At the level of a collision-limit estimate on r²SCAN-D4//PBE0-D3(BJ) with Lindemann falloff, the gas-phase reaction Rh2Cl2(CO)4 → Rh2Cl2(CO)3 + CO (remark: not checked against measurements) shows a log10 of the upper limit to the rate constant in s⁻¹ at 300 °C in 100 Pa of N2 of -3.8.

At the level of a collision-limit estimate on PBE0-D3(BJ) with Lindemann falloff, the gas-phase reaction CH3C(CH2)CH3 → CH3C(CH2)CH2 + H (remark: not checked against measurements) shows a log10 of the upper limit to the rate constant in s⁻¹ at 300 °C in 100 Pa of N2 of -15.3.

According to a collision-limit estimate on r²SCAN-D4//PBE0-D3(BJ) with Lindemann falloff, the gas-phase reaction CH3CH2N(CH3)CH3 → N(CH3)2 + C2H5 (remark: not checked against measurements) has a log10 of the upper limit to the rate constant in s⁻¹ at 300 °C in 100 Pa of N2 of -5.4.

According to a collision-limit estimate on CCSD(T)//PBE0-D3(BJ) with Lindemann falloff, the gas-phase reaction Rh(Me-amd)(CO)2 → Rh(CO)2 + Me-amd (Me-amd: N,N'-dimethylacetamidinate) (remark: not checked against measurements; the program warned about an electronic state) has a log10 of the upper limit to the rate constant in s⁻¹ at 300 °C in 100 Pa of N2 of -15.5.